Calculated properties

ωB97M-V//r2SCAN+rVV10 gives RuO4 adsorbed on Si0.5Ge0.5(100), with OH on each dimer's Si and H on its Ge, on alternate sides of the row (coverage 0.82 per nm², reacted: split into RuO2 (on Ge and Si), O (on Si) and O (on Ge and Si), 2 Ru-O bonds opened) (remark: not checked against measurements; one random arrangement of the alloy; other products may be lower) an energy change on reactive adsorption of the gas-phase molecule (negative if exothermic) of -9.54 eV.
CCSD(T)//ωB97X-D3(BJ) predicts that the gas-phase ligand exchange RhCl(PF3)2 + SiH2I2 → RhI(PF3)2 + SiH2ClI (remark: not checked against measurements) has a reaction enthalpy ΔH_r (298 K) of -49.8 kJ/mol.
r2SCAN molecular dynamics predicts that the recoil ejection of Cl from the surface of amorphous HfO2 with 6.7 OH per nm², then modified (OH replaced by Cl: 1.7 per nm²) (kick along the outward normal to the Cl atom, which has 2 Cl-Hf bonds to the surface and lies 2.32 Å below the highest atom, 1.19 nm² cell at 0 K, one trajectory after a recoil of 6.859 eV) (remark: a learned potential made the glass) has a displacement of Cl along the outward surface normal after 8.74 fs of 0.53 Å, a displacement of Cl along the outward surface normal after 17.74 fs of 1.04 Å, a displacement of Cl along the outward surface normal after 26.74 fs of 1.52 Å, a displacement of Cl along the outward surface normal after 37.24 fs of 2.04 Å, a displacement of Cl along the outward surface normal after 47.74 fs of 2.53 Å and a displacement of Cl along the outward surface normal after 59.74 fs of 3.04 Å.
optB88-vdW on rev-vdW-DF2 geometries predicts that an ordered monolayer of the thiol C12H10S (R-SH → RS* + ½ H2, R = biphenyl-4-yl) on bare Al(111) surface (4.15 molecules/nm², 2 per cell) (remark: not checked against measurements; noisy by about 0.05 eV) has a work function of the unfunctionalized surface of 4.21 eV.
PBEsol on r2SCAN geometries predicts that V migration by the vacancy mechanism in TiAl3 (space group I4/mmm) (starting from V on Al's site and a vacancy of Al, whose lowest pair has V moved to Ti's site) has a V magnetic moment in the lowest-energy configuration of 0 μB.
r2SCAN+rVV10//rev-vdW-DF2 gives SiCl4 adsorbed on Ni/Si-terminated NiSi(111) precovered with 1.9 (EtCp) per nm² (cell cross-section 1.54 nm^2) (remark: the same calculation in rev-vdW-DF2 missed its lab check on clean surfaces; the clean surface's cell may differ in width) an adsorption energy penalty vs. the clean surface (positive = weaker binding) of -0.03 eV.
RPBE on rescaled rev-vdW-DF2 geometries predicts that one antimony atom incorporated substitutionally on the tantalum sublattice 3.3 Å beneath the epsilon-TaN(10-11) surface terminated by nitrogen (remark: the same calculation in rev-vdW-DF2 missed its lab check on pure metals) has an E_subst for Sb replacing Ta, with μ(Sb) = E(SbH3, gas) − (3/2)E(H2, gas) and μ(Ta) = E(solid Ta) per atom of 3.73 eV.
DFT (PBEsol) predicts that Pd on Mo's site at the ⟨100⟩ edge dislocation in Mo (space group Im-3m) (Burgers vector ⟨100⟩, line along ⟨011⟩, glide plane (011), one defect per 8.9 Å of line) has a d_NN(Pd) at the dislocation core of 2.57 Å, a Löwdin atomic charge of Pd at the dislocation core of 0.29 e, a distance of the lowest-energy site from the dislocation core centre of 1.6 Å and an excess Voronoi volume of its most stable site in the clean dislocation core of -6.2 %.
r2SCAN ΔSCF predicts that the metal atom (of those within 4 Å) whose 1s level changes most at an O vacancy (charge +2) in a-InGaZnO (In:Ga:Zn = 2:1:2) (remark: not checked against measurements; a learned potential made the glass; without the cell's charged background, about 0.2 eV higher per unit of positive charge; some sites include a lasting rearrangement of the glass) has an average In 3d chemical shift for indium bonded to 4 O (6 sites, relative to the mean indium binding energy in the defect-free film) of 0.68 eV, an average In 3d chemical shift for indium bonded to 5 O (6 sites, relative to the mean indium binding energy in the defect-free film) of 0.45 eV, an average In 3d chemical shift for indium bonded to 6 O (3 sites, relative to the mean indium binding energy in the defect-free film) of 0.49 eV, a Zn 2p ⟨ΔE_b⟩ over 12 Zn sites (zero at the mean Zn binding energy of the film without defects) of 0.31 eV, a lowest Zn 2p binding energy shift among 12 Zn sites with respect to the Zn average in the defect-free film of -0.94 eV and a ΔBE(Zn 2p) relative to the Zn mean in the defect-free film (max of 12 Zn sites) of 1.17 eV.
r2SCAN+rVV10 predicts that HBr adsorbed on TiN(111), with a full layer of F in the places of the next N (coverage 1.08 per nm², intact) (remark: an idealized termination) has a q_ads (Bader, net) of 0.01 e and a Φ(with adsorbate) − Φ(without adsorbate) of 0.27 eV.
r2SCAN meta-GGA predicts that the silicon-zinc pair (Si_Al–Zn_Al) in wurtzite AlN (charge +1, C1 symmetry, atom: the defect's Si, with 4 N as neighbours) has a largest principal self-force constant with all other atoms frozen of 34.0 eV/Å², an on-site force constant along the intermediate principal axis (all other atoms fixed) of 30.9 eV/Å² and an on-site force constant along the softest direction (all other atoms fixed) of 29.4 eV/Å².
HSE06 hybrid DFT gives Sb on Mg's site in MgZnSe2 (space group P-4m2) (an ordered alloy) a Sb–Se nearest-neighbour bond length for charge +3 of 2.51 Å, a displacement of Sb from the lattice site in charge state +3 of 0.02 Å, a Sb–Se nearest-neighbour bond length for charge +2 of 2.63 Å, a displacement of Sb from the lattice site in charge state +2 of 0.01 Å, a Sb–Se nearest-neighbour bond length for charge +1 of 2.74 Å and a displacement of Sb from the lattice site in charge state +1 of 0.02 Å.
HSE06 hybrid DFT predicts that a Si vacancy near the SiO2/Si0.5Ge0.5(001) interface (Si0.5Ge0.5 strained to Si) (0.6 Å into the amorphous SiO2 from interface 1, at a site bonded to 1 Ge + 2 O + 1 Si, Fermi level at the VBM of Si0.5Ge0.5, against Si) (remark: one site in one model; its rebonding leaves an atom further out short of a bond; not converged with the cell's size; not checked against measurements) has a ΔH_f (q = 0) of 1.65 eV, a ΔH_f (q = -1) of 1.71 eV and a ΔH_f (q = -2) of 2.34 eV.
LAK on r2SCAN geometries predicts that an O atom (bonded to 3 Ga and 1 Zn at 1.85 to 2.17 Å) in amorphous In-Ga-Zn oxide (In:Ga:Zn = 1:4:1) (defect-free, quenched sample 7) (remark: such values missed their lab check; a learned potential made the glass) has a ¹⁷O quadrupolar coupling constant C_Q of -2.21 MHz.
rev-vdW-DF2 gives CH_Se substitutional complex in monolayer 1T-ZrSe2 without substrate (remark: a shallow level, mostly set by the cell's size; depends on the cell's size; one charge is never the lowest in HSE06 (negative U); such values missed their lab check) a (0/-) acceptor level above the valence band of 0.15 eV, a (0/-) acceptor level below the conduction band of 0.31 eV and an absolute (0/-1) transition level (vacuum level = 0) of -5.61 eV.
PBEsol on r2SCAN geometries gives interstitial Sb in Ta2AlC (space group P63/mmc) (remark: not checked against measurements; it pushes an atom of Al off its site) a solution energy of Sb relative to bulk Sb of 2.92 eV.
r2SCAN meta-GGA gives Y migration by the vacancy mechanism in Ti2N (space group P42/mnm) (on Ti's site, paired with a vacancy of Ti) a m_Y at the TS of 0 μB, a relaxation volume at the saddle point of 8.2 Å^3 and a nearest yttrium-nitrogen distance at the transition state of 2.20 Å.
r2SCAN meta-GGA gives an O atom (bonded to 2 In and 2 Ga; to 1 In and 2 Ga without the defect; 3.36 Å from the defect) at interstitial H (charge -1; as H on metal; nearest metals Ga at 1.6 Å, In at 2.0 Å, Ga at 2.7 Å, In at 2.7 Å and Ga at 3.3 Å) in amorphous In-Ga oxide (In:Ga = 1:1) (remark: not checked against measurements; a learned potential made the glass; usually not the lowest form at this charge; without the cell's charged background, about 0.2 eV higher per unit of positive charge; with the core hole its sign may differ) a ΔE_B(O 1s, initial state) with respect to the pristine-film O average of 0.52 eV and an initial-state ΔBE(O 1s) vs. the same atom without the defect of 0.12 eV.
vdW-DF2 gives HBr on an otherwise clean Ni(100) surface (coverage 1.04 per nm², reacted: split into Br (on Ni) and H (on Ni), 1 Br-H bond opened) (remark: the same calculation in r2SCAN+rVV10 missed its lab check; other products may be lower) an energy change on reactive adsorption of the gas-phase molecule (negative if exothermic) of -1.71 eV.
HSE06+D3(BJ) predicts that a vacant O site near the amorphous Al2O3/monolayer MoS2 interface (a-Al2O3 side, 5.3 Å from interface 2, site with 3 Al nearest neighbors) (remark: one site in one model) has a net magnetic moment (spin only) in charge state +1 of 1 μB, a d_min(Al–Al) across the vacancy, q = +1 of 3.02 Å and a Hirshfeld spin on the main spin-bearing atom, Al, q = +1 of 0.23 μB.
rev-vdW-DF2 gives the reaction SiO* → O* + Si* on Si-terminated Mo3Si(110) precovered with 17.7 Si per nm² (1.35 nm² cell) (remark: not checked against measurements; the surface itself rearranges; the search may have missed a lower arrangement of the layer) a ΔE_rxn (species adsorbed separately) of -0.20 eV.
RPBE//rev-vdW-DF2 gives the reaction Al(N(CH3)2)2* → Al(N(CH3)2)* + N(CH3)2* on Al/Cu-terminated θ-CuAl2(101) (remark: the surface itself rearranges) an activation energy (E_a) relative to the adsorbed reactant state of 0.21 eV.
DD-PBE0 on HSE06 geometries predicts that the scandium-vacancy pair (Sc_Si–Vac_C) in 4H-SiC (space group P63mc) (4H polytype, charge -2, spin 1/2, on the hexagonal site of C and the quasi-cubic site of Si, about Cs symmetry, nucleus: C with 4 Si at 1.85 to 1.90 Å, 3.58 Å from the atom with the most spin, mean of 2 alike) has a ¹³C Fermi contact term a of 8.87 MHz, a dipolar part of the ¹³C hyperfine interaction, (A∥ − A_iso)/2 of 1.88 MHz and a spin density integrated over the atom's Voronoi cell of 0.017 electrons.
r2SCAN+rVV10 with HSE06 band edges gives a molybdenum-for-antimony substitution in stibnite Sb2S3 (at the 4c position, 5 × S at ⟨d⟩ = 2.70 Å, under the growth limit most favourable to the dopant (Δμ_Mo = -1.92 eV, Δμ_Sb = 0 eV, zero = pure element)) (remark: not checked against measurements) a charge-state -3 formation energy (E_F at the VB maximum) of 6.57 eV and a defect formation enthalpy with the Fermi energy at midgap of 1.79 eV.
DFT (PBEsol) predicts that Be/Si co-substituted GaN in the layered hexagonal phase, kept flat, with cation-site fractions of 25% and 25%, respectively (zero stress, one Ga24Be12Si12N48 special quasirandom structure (SQS)) (remark: not checked against measurements) has a lattice parameter a of 3.124 Å and a cell parameter c of 4.687 Å.
r2SCAN+rVV10 predicts that GaMe3 adsorbed on Si(111), with one OH on each top Si atom (coverage 0.87 per nm², intact) (remark: an idealized termination; some Bader basins are ill defined) has a q_ads (Bader, net) of 0.00 e.
BEEF-vdW on rev-vdW-DF2 geometries predicts that an ordered monolayer of the sulfonic acid C6H6O3S (R-SO3H → RSO3* + ½ H2, R = phenyl) on bare Au(111) surface (4.58 molecules/nm², 2 per cell) (remark: this kind of calculation missed its lab check; such changes were mostly too negative; without the herringbone reconstruction) has a WF shift vs. uncoated substrate of -1.39 eV.
harmonic transition-state theory on RPBE//rev-vdW-DF2 gives the reaction Ir(EtCp)(chd)* → Ir(cyclo[CH2CHCHCHCHCH])(EtCp)* + H* on Ir(111) precovered with 5.6 NH per nm² (1.61 nm² cell, chd: 1,3-cyclohexadiene) (remark: counts from the reactant's rearranged layer; the search may have missed a lower arrangement of the layer; any barrier to entering the layer is left out; may be too fast, as any rise to the separated fragments isn't counted) a decadic logarithm of the reactive sticking coefficient at 300 °C in the absence of blocking by the layer of -21.3.
r2SCAN on HSE06 geometries gives the tin-oxygen pair (Sn_In–O_i) in bixbyite In2O3 (space group Ia-3) (charge 0, spin 1/2, on the In site with 6 O at a mean 2.19 Å, about C1 symmetry, nucleus: In with 6 O at 2.12 to 2.28 Å, 2.53 Å from the atom with the most spin) (remark: this charge is never the stable one; the isotropic part lacks core polarization) an A_iso(¹¹⁵In) of -103 MHz and an axial hyperfine parameter b for indium-115 (with A∥ = a + 2b) of 3.07 MHz.
r2SCAN meta-GGA predicts that a Zn atom (bonded to 4 O; 3.78 Å from the defect) at an O vacancy with one H 2.5 Å away (charge -1; as H on metal; the missing O was bonded to 3 In and 1 Ga; the metals nearest to the vacant site are Ga at 1.6 Å, In at 2.1 Å, In at 2.2 Å, In at 2.4 Å and In at 3.6 Å) in a-InGaZnO (In:Ga:Zn = 10:1:1) (remark: not checked against measurements; a learned potential made the glass; the structure isn't a minimum in HSE06; metals trap two of the electrons, and in HSE06 such forms are almost never as stable as charge +1; without the cell's charged background, about 0.2 eV higher per unit of positive charge; with the core hole its sign may differ) has a ΔE_B(Zn 1s, initial state) with respect to the pristine-film Zn average of 0.12 eV and an initial-state ΔBE(Zn 1s) vs. the same atom without the defect of -0.22 eV.
r2SCAN+rVV10 + SOC gives an adatom of Cl on free-standing monolayer ZrNCl (β) (remark: such values missed their lab check) a (0/-) acceptor level above the valence band of 1.88 eV, a (0/-) acceptor level below the conduction band of 0.31 eV and an absolute (0/-1) transition level (vacuum level = 0) of -5.06 eV.
PBEsol ΔSCF on HSE06 geometries predicts that a Si atom (bonded to 3 O at 1.56 Å; 2.1 Å from the defect's centre; 3.9 Å into the amorphous SiO2 from the interface at the Ga face (0001) of GaN) at an O vacancy (charge +2; 2.5 Å into the amorphous SiO2 from the interface at the Ga face (0001) of GaN) in a stack of SiO2/GaN (polar faces) (remark: atoms' shifts narrowly missed their lab check; one small model of the interface; a bond of the stack has broken; this charge may be bound only by the small cell; a final state kept from drawing electrons into an empty level; the frozen core made Si's shifts 12% too large in test molecules) has an E_B − ⟨E_B⟩ for Si 2p (average taken inside the amorphous SiO2 without the defect) of 1.99 eV, a Si 2p core-level shift in the initial-state approximation, relative to the average for atoms inside the amorphous SiO2 in the absence of the defect of 2.27 eV and a screening contribution to the Si 2p binding-energy shift with respect to the average inside the a-SiO2 without the defect of -0.28 eV.